Computed values

HSE06 on r2SCAN+rVV10 geometries predicts that B-doped zinc-blende AlN (2.08% of cations replaced) (stress-free, Al$_{47}$BN$_{48}$ SQS supercell, one configuration) (remark: not checked against measurements) has a highest filled level relative to the wurtzite phase's (aligned at the anions) of -0.17 eV and a lowest empty level relative to the wurtzite phase's (aligned at the anions) of -1.29 eV.
HSE06 on r2SCAN+rVV10 geometries gives GaN, layered hexagonal, buckling suppressed by constraint, cation-site dopants Zn (8.33%) and Hf (8.33%) (stress-free, Ga$_{40}$Zn$_4$Hf$_4$N$_{48}$ SQS supercell, one configuration) (remark: not checked against measurements) a highest filled level relative to the wurtzite phase's (aligned at the anions) of 0.36 eV and a lowest empty level relative to the wurtzite phase's (aligned at the anions) of -0.03 eV.
HSE06 on r2SCAN+rVV10 geometries gives GaN, layered hexagonal, buckling suppressed by constraint, cation-site dopants Zn (12.5%) and Mo (4.17%) (stress-free, Ga$_{40}$Zn$_6$Mo$_2$N$_{48}$ SQS supercell, one configuration) (remark: not checked against measurements) a highest filled level relative to the wurtzite phase's (aligned at the anions) of 0.01 eV and a lowest empty level relative to the wurtzite phase's (aligned at the anions) of 0.26 eV.
HSE06 on r2SCAN+rVV10 geometries predicts that Sc-doped rocksalt GaN with 16.7% of the cation sites substituted (stress-free, Ga$_{40}$Sc$_8$N$_{48}$ SQS supercell, one configuration) (remark: not checked against measurements) has a highest filled level relative to the wurtzite phase's (aligned at the anions) of 0.54 eV and a lowest empty level relative to the wurtzite phase's (aligned at the anions) of -0.45 eV.
HSE06 on r2SCAN+rVV10 geometries predicts that Zn$_{0.67}$Mg$_{0.33}$O with 4.17% cation-site Y doping compensated by 2.08% cation-site vacancies in the layered-hexagonal (h-BN-type) phase, layers held planar (stress-free, Zn$_{29}$Mg$_{16}$Y$_2$O$_{48}$ SQS supercell, one configuration) (remark: not checked against measurements) has a highest filled level relative to the wurtzite phase's (aligned at the anions) of 0.03 eV and a lowest empty level relative to the wurtzite phase's (aligned at the anions) of 0.09 eV.
HSE06 on r2SCAN+rVV10 geometries predicts that zinc blende GaN with Li on 4.17% of the cation sites and Zr on 8.33% of the cation sites (stress-free, one quasi-random Ga42Zr4Li2N48 cell) (remark: not checked against measurements) has a highest filled level relative to the wurtzite phase's (aligned at the anions) of 0.09 eV and a lowest empty level relative to the wurtzite phase's (aligned at the anions) of -0.24 eV.
HSE06 on r2SCAN+rVV10 geometries gives Ga-doped zinc-blende Al$_{0.83}$Sc$_{0.17}$N (8.33% of cations replaced) (stress-free, Al$_{36}$Sc$_8$Ga$_4$N$_{48}$ SQS supercell, one configuration) (remark: not checked against measurements) a highest filled level relative to the wurtzite phase's (aligned at the anions) of -0.17 eV and a lowest empty level relative to the wurtzite phase's (aligned at the anions) of -0.95 eV.
HSE06 on r2SCAN+rVV10 geometries predicts that zinc blende GaN with Ca on 12.5% of the cation sites and Hf on 12.5% of the cation sites (stress-free, one quasi-random Ga36Ca6Hf6N48 cell) (remark: not checked against measurements) has a highest filled level relative to the wurtzite phase's (aligned at the anions) of -0.23 eV and a lowest empty level relative to the wurtzite phase's (aligned at the anions) of -0.11 eV.
HSE06 on r2SCAN+rVV10 geometries gives Ga-doped rocksalt AlN with 33.3% of the cation sites substituted (stress-free, Al$_{32}$Ga$_{16}$N$_{48}$ SQS supercell, one configuration) (remark: not checked against measurements) a highest filled level relative to the wurtzite phase's (aligned at the anions) of 0.64 eV and a lowest empty level relative to the wurtzite phase's (aligned at the anions) of 0.02 eV.
HSE06 on r2SCAN+rVV10 geometries gives Al$_{0.75}$Sc$_{0.25}$N, layered hexagonal, buckling suppressed by constraint, Gd dopant on 4.17% of cation sites (stress-free, Al$_{34}$Sc$_{12}$Gd$_2$N$_{48}$ SQS supercell, one configuration) (remark: not checked against measurements; 4f levels left out) a highest filled level relative to the wurtzite phase's (aligned at the anions) of 1.28 eV and a lowest empty level relative to the wurtzite phase's (aligned at the anions) of -0.42 eV.
HSE06 on r2SCAN+rVV10 geometries predicts that zinc blende GaN co-doped with 12.5% Zn and 12.5% Zr on the cation sites (stress-free, Ga$_{36}$Zn$_6$Zr$_6$N$_{48}$ SQS supercell, one configuration) (remark: not checked against measurements) has a highest filled level relative to the wurtzite phase's (aligned at the anions) of -0.23 eV and a lowest empty level relative to the wurtzite phase's (aligned at the anions) of -0.11 eV.
HSE06 on r2SCAN+rVV10 geometries gives rock salt GaN with Zn on 8.33% of the cation sites and Nb on 4.17% of the cation sites (stress-free, one quasi-random Ga42Zn4Nb2N48 cell) (remark: not checked against measurements) a highest filled level relative to the wurtzite phase's (aligned at the anions) of 0.15 eV and a lowest empty level relative to the wurtzite phase's (aligned at the anions) of -0.84 eV.
HSE06 on r2SCAN+rVV10 geometries gives zinc blende AlN with Sc on 50% of the cation sites (stress-free, one quasi-random Al24Sc24N48 cell) (remark: not checked against measurements) a highest filled level relative to the wurtzite phase's (aligned at the anions) of -0.15 eV and a lowest empty level relative to the wurtzite phase's (aligned at the anions) of -0.64 eV.
HSE06 on r2SCAN+rVV10 geometries gives AlN, layered hexagonal, buckling suppressed by constraint, Dy dopant on 16.7% of cation sites (stress-free, Al$_{40}$Dy$_8$N$_{48}$ SQS supercell, one configuration) (remark: not checked against measurements; 4f levels left out) a highest filled level relative to the wurtzite phase's (aligned at the anions) of 1.21 eV and a lowest empty level relative to the wurtzite phase's (aligned at the anions) of -0.26 eV.
HSE06 on r2SCAN+rVV10 geometries gives GaN, layered hexagonal, buckling suppressed by constraint, cation-site dopants Ca (16.7%) and Ta (8.33%) (stress-free, Ga$_{36}$Ca$_8$Ta$_4$N$_{48}$ SQS supercell, one configuration) (remark: not checked against measurements) a highest filled level relative to the wurtzite phase's (aligned at the anions) of 0.16 eV and a lowest empty level relative to the wurtzite phase's (aligned at the anions) of -0.05 eV.
HSE06 on r2SCAN+rVV10 geometries gives zinc blende AlN co-doped with 4.17% Ca and 4.17% Ti on the cation sites (stress-free, Al$_{44}$Ca$_2$Ti$_2$N$_{48}$ SQS supercell, one configuration) (remark: not checked against measurements) a highest filled level relative to the wurtzite phase's (aligned at the anions) of 0.56 eV and a lowest empty level relative to the wurtzite phase's (aligned at the anions) of -0.47 eV.
HSE06 on r2SCAN+rVV10 geometries predicts that Sc-doped rocksalt GaN with 25% of the cation sites substituted (stress-free, Ga$_{36}$Sc$_{12}$N$_{48}$ SQS supercell, one configuration) (remark: not checked against measurements) has a highest filled level relative to the wurtzite phase's (aligned at the anions) of 0.55 eV and a lowest empty level relative to the wurtzite phase's (aligned at the anions) of -0.36 eV.
HSE06 on r2SCAN+rVV10 geometries gives NaCl-type GaN with 25% Mg and 25% Hf substitution on the cation sublattice (stress-free, Ga$_{24}$Mg$_{12}$Hf$_{12}$N$_{48}$ SQS supercell, one configuration) (remark: not checked against measurements) a highest filled level relative to the wurtzite phase's (aligned at the anions) of -0.14 eV and a lowest empty level relative to the wurtzite phase's (aligned at the anions) of 0.00 eV.
HSE06 on r2SCAN+rVV10 geometries predicts that rock salt AlN with compensating vacancies on 4.17% of the cation sites and compensating vacancies on 4.17% of the N sites (Al$_{46}$N$_{46}$ periodic cell, no epitaxial constraint, relaxed lattice) (remark: not checked against measurements) has a highest filled level relative to the wurtzite phase's (aligned at the anions) of -0.16 eV and a lowest empty level relative to the wurtzite phase's (aligned at the anions) of -0.50 eV.
HSE06 on r2SCAN+rVV10 geometries predicts that GaN, layered hexagonal, buckling suppressed by constraint, Nd dopant on 16.7% of cation sites (stress-free, Ga$_{40}$Nd$_8$N$_{48}$ SQS supercell, one configuration) (remark: not checked against measurements; 4f levels left out) has a highest filled level relative to the wurtzite phase's (aligned at the anions) of 0.39 eV and a lowest empty level relative to the wurtzite phase's (aligned at the anions) of -0.18 eV.
HSE06 on r2SCAN+rVV10 geometries gives zinc blende AlN with Li on 16.7% of the cation sites and V on 16.7% of the cation sites (stress-free, one quasi-random Al32Li8V8N48 cell) (remark: not checked against measurements; an electronic state is unsure) a highest filled level relative to the wurtzite phase's (aligned at the anions) of -0.12 eV and a lowest empty level relative to the wurtzite phase's (aligned at the anions) of 0.04 eV.
HSE06 on r2SCAN+rVV10 geometries predicts that zinc blende Zn0.67Mg0.33O with uncompensated vacancies on 6.25% of the O sites (stress-free, one quasi-random Zn32Mg16O45 cell) (remark: not checked against measurements) has a highest filled level relative to the wurtzite phase's (aligned at the anions) of 0.32 eV and a lowest empty level relative to the wurtzite phase's (aligned at the anions) of -0.57 eV.
HSE06 on r2SCAN+rVV10 geometries gives ZnO, layered hexagonal, buckling suppressed by constraint, Sr dopant on 8.33% of cation sites (stress-free, Zn$_{44}$Sr$_4$O$_{48}$ SQS supercell, one configuration) (remark: not checked against measurements) a highest filled level relative to the wurtzite phase's (aligned at the anions) of -0.05 eV and a lowest empty level relative to the wurtzite phase's (aligned at the anions) of 0.04 eV.
HSE06 on r2SCAN+rVV10 geometries predicts that Lu-doped zinc-blende Al$_{0.83}$Sc$_{0.17}$N (8.33% of cations replaced) (stress-free, Al$_{36}$Sc$_8$Lu$_4$N$_{48}$ SQS supercell, one configuration) (remark: not checked against measurements) has a highest filled level relative to the wurtzite phase's (aligned at the anions) of -0.08 eV and a lowest empty level relative to the wurtzite phase's (aligned at the anions) of -0.83 eV.